Compound	Case	Functional	Remark	E° vs SHE [V]
half-reaction [SbCl(OH)5]⁻(aq) + 2 H⁺(aq) + 2 e⁻ → [SbCl(OH)3]⁻(aq) + 2 H2O	-	ωB97M-V/SMD//B3LYP-D4 with no outer waters	this method missed its lab check; the method's mean absolute error on like measurements is 0.49 V	0.64
aqueous half-reaction [WO(OH)4(H2O)]⁻ + H⁺ + e⁻ ⇌ [W(OH)5(H2O)]⁻	-	PBE0-D3(BJ)/SMD//B3LYP-D4 with no outer waters	the same calculation in ωB97M-V/SMD missed its lab check; the method's mean absolute error on like measurements is 0.38 V	-1.31
the aqueous half-reaction [Fe(OH)2(H2O)4]⁺ + H⁺ + e⁻ ⇌ [Fe(OH)(H2O)5]⁺	-	ωB97M-V/SMD//B3LYP-D4 with 12 explicit outer waters	the method's mean absolute error on like measurements is 0.19 V	0.93
aqueous [Sn(OH)3(H2O)3]⁺/[Sn(OH)3]⁻ redox couple (2 e⁻, 3 H2O released on reduction)	-	ωB97M-V/SMD//B3LYP-D4 with 12 explicit outer waters plus a DLPNO-CCSD(T) correction found without them	the method's mean absolute error on like measurements is 0.09 V; a structure keeps a stray imaginary mode	-0.30
the aqueous half-reaction [Mn(OH)2(H2O)4]⁺ + e⁻ ⇌ [Mn(OH)2(H2O)3] + H2O	-	r2SCAN-D4/SMD//B3LYP-D4 with no outer waters and a literature proton hydration energy	the same calculation in ωB97M-V/SMD missed its lab check; the method's mean absolute error on like measurements is 0.26 V	-0.19
aqueous half-reaction [Cu(C6H4NO2)(H2O)4]⁺ + e⁻ ⇌ [Cu(C6H4NO2)(H2O)] + 3 H2O	ligand, in any protonation state: picolinate	r2SCAN-D4/SMD//B3LYP-D4 with no outer waters and a literature proton hydration energy	the same calculation in ωB97M-V/SMD missed its lab check; the method's mean absolute error on like measurements is 0.26 V; a structure keeps a stray imaginary mode	0.01
aqueous half-reaction [CrCl(H2O)5]²⁺ + e⁻ ⇌ [CrCl(H2O)4]⁺ + H2O	-	r2SCAN-D4/SMD//B3LYP-D4 with 12 explicit outer waters	the method's mean absolute error on like measurements is 0.30 V	-0.72
aqueous half-reaction [RuF3(OH)2(H2O)]⁻ + H⁺ + e⁻ ⇌ [RuF3(OH)(H2O)2]⁻	-	PBE0-D3(BJ)/SMD//B3LYP-D4 with 12 explicit outer waters	the method's mean absolute error on like measurements is 0.19 V	0.69
the aqueous half-reaction [SnCl2(OH)2(H2O)2] + 2 H⁺ + 2 e⁻ ⇌ [SnCl2(H2O)2] + 2 H2O	-	LC-ωPBE-D3(BJ)/SMD//B3LYP-D4 with no outer waters	the same calculation in ωB97M-V/SMD missed its lab check; the method's mean absolute error on like measurements is 0.44 V	0.34
one-electron reduction of [Ru(C3H2O4)(H2O)4]⁺ to [Ru(C3H2O4)(H2O)4] in aqueous solution	ligand, in any protonation state: malonate	r2SCAN-D4/SMD//B3LYP-D4 with 12 explicit outer waters	the method's mean absolute error on like measurements is 0.30 V	-0.47
the aqueous half-reaction [VO2Cl2]⁻ + H2O + e⁻ ⇌ [VOCl2(OH)2]²⁻	-	ωB97M-V/C-PCM//B3LYP-D4 with no outer waters and a literature proton hydration energy	the same calculation in ωB97M-V/SMD missed its lab check	0.39
the aqueous half-reaction [Ru(C2O4)(H2O)4]⁺ + e⁻ ⇌ [Ru(C2O4)(H2O)4]	ligand, in any protonation state: oxalate	r2SCAN-D4/SMD//B3LYP-D4 with 12 explicit outer waters	the method's mean absolute error on like measurements is 0.30 V	-0.52
aqueous half-reaction [Cu(C2H8N2)2(H2O)]²⁺ + e⁻ ⇌ [Cu(C2H8N2)2]⁺ + H2O	ligand, in any protonation state: ethylenediamine	PBE0-D3(BJ)/SMD//B3LYP-D4 with 12 explicit outer waters	the method's mean absolute error on like measurements is 0.19 V	-0.46
aqueous half-reaction [MoO2F2(H2O)2] + e⁻ ⇌ [MoOF2(OH)2]⁻ + H2O	-	PBE0-D3(BJ)/SMD//B3LYP-D4 with 12 explicit outer waters	the method's mean absolute error on like measurements is 0.19 V	0.18
aqueous half-reaction [Cu(C2H6O7P2)(H2O)3] + e⁻ ⇌ [Cu(C2H6O7P2)(H2O)]⁻ + 2 H2O	ligand, in any protonation state: 1-hydroxyethane-1,1-diphosphonate	ωB97M-V/C-PCM//B3LYP-D4 with no outer waters and a literature proton hydration energy	the same calculation in ωB97M-V/SMD missed its lab check	0.35
aqueous half-reaction [CrO2(OH)2] + 2 H2O + 3 H⁺ + 3 e⁻ ⇌ [Cr(OH)3(H2O)3]	-	ωB97M-V/SMD//B3LYP-D4 with 12 explicit outer waters	the method's mean absolute error on like measurements is 0.19 V; a species often fell apart among outer waters	1.59
one-electron reduction of [NiCl2(H2O)4]⁺ to [NiCl2(H2O)4] in aqueous solution	-	r2SCAN-D4/SMD//B3LYP-D4 with 12 explicit outer waters	the method's mean absolute error on like measurements is 0.30 V	1.72
aqueous half-reaction [VOF2(OH)(H2O)2] + e⁻ ⇌ [VOF2(OH)(H2O)]⁻ + H2O	-	ωB97M-V/C-PCM//B3LYP-D4 with no outer waters and a literature proton hydration energy	the same calculation in ωB97M-V/SMD missed its lab check	0.92
aqueous half-reaction [Ru(C2H7NO)(H2O)4]³⁺ + e⁻ ⇌ [Ru(C2H7NO)(H2O)4]²⁺	ligand, in any protonation state: ethanolamine	PBE0-D3(BJ)/SMD//B3LYP-D4 with no outer waters and a literature proton hydration energy	the same calculation in ωB97M-V/SMD missed its lab check; the method's mean absolute error on like measurements is 0.38 V	0.59
the aqueous half-reaction [Co(C3H2O4)(H2O)4]⁺ + e⁻ ⇌ [Co(C3H2O4)(H2O)4]	ligand, in any protonation state: malonate	r2SCAN-D4/SMD//B3LYP-D4 with 12 explicit outer waters	the method's mean absolute error on like measurements is 0.30 V; a structure keeps a stray imaginary mode	0.55
aqueous half-reaction [CuF2(H2O)4] + e⁻ ⇌ [CuF2]⁻ + 4 H2O	-	ωB97M-V/SMD//B3LYP-D4 with no outer waters and a literature proton hydration energy	this method missed its lab check; the method's mean absolute error on like measurements is 0.49 V	0.39
the aqueous half-reaction [Cu(NO3)2(H2O)4] + e⁻ ⇌ [Cu(NO3)2(H2O)2]⁻ + 2 H2O	ligand, in any protonation state: nitrate	r2SCAN-D4/SMD//B3LYP-D4 with no outer waters and a literature proton hydration energy	the same calculation in ωB97M-V/SMD missed its lab check; the method's mean absolute error on like measurements is 0.26 V	0.19
aqueous half-reaction [Cu(C2H4NO2)(H2O)4]⁺ + e⁻ ⇌ [Cu(C2H4NO2)(H2O)] + 3 H2O	ligand, in any protonation state: glycinate	ωB97M-V/SMD//B3LYP-D4 with no outer waters and a literature proton hydration energy	this method missed its lab check; the method's mean absolute error on like measurements is 0.49 V	0.34
half-reaction [Au(OH)4]⁻(aq) + 2 H⁺(aq) + 2 e⁻ → [Au(OH)2]⁻(aq) + 2 H2O	-	ωB97M-V/SMD//B3LYP-D4 with 12 explicit outer waters	the method's mean absolute error on like measurements is 0.19 V	1.10